First-principles data

r2SCAN predicts that orthorhombic Au3Ag2Sr (Cmcm) has a zz component of the Sr electric-field-gradient tensor in its principal axis system of 3.40 ×10²¹ V/m², a Sr-site field-gradient asymmetry parameter of 0.68, an absolute value of the nuclear quadrupole coupling constant of strontium of 25.1 MHz, a highest nuclear quadrupole resonance frequency of strontium of 4.02 MHz, a zz component of the Ag electric-field-gradient tensor in its principal axis system of -4.82 ×10²¹ V/m² and an Ag-site field-gradient asymmetry parameter of 0.84.
r2SCAN+rVV10 predicts that C2H12F5N6Sb (C2/m) has a zz component of the Sb electric-field-gradient tensor in its principal axis system of -35.5 ×10²¹ V/m², a Sb-site field-gradient asymmetry parameter of 0.04, an absolute value of the nuclear quadrupole coupling constant of antimony of 466 MHz and a highest nuclear quadrupole resonance frequency of antimony of 140 MHz.
r2SCAN+rVV10 predicts that orthorhombic Bi3GaAu (Ima2) has a zz component of the Ga electric-field-gradient tensor in its principal axis system of 10.0 ×10²¹ V/m², a Ga-site field-gradient asymmetry parameter of 0.92, an absolute value of the nuclear quadrupole coupling constant of gallium of 41.5 MHz and a highest nuclear quadrupole resonance frequency of gallium of 23.5 MHz.
r2SCAN+rVV10 gives Rb3BiSe3 (P213) a zz component of the Bi electric-field-gradient tensor in its principal axis system of -31.1 ×10²¹ V/m², a Bi-site field-gradient asymmetry parameter of 0.00, an absolute value of the nuclear quadrupole coupling constant of bismuth of 317 MHz, a highest nuclear quadrupole resonance frequency of bismuth of 52.8 MHz, a zz component of the Se electric-field-gradient tensor in its principal axis system of 32.4 ×10²¹ V/m² and a Se-site field-gradient asymmetry parameter of 0.14.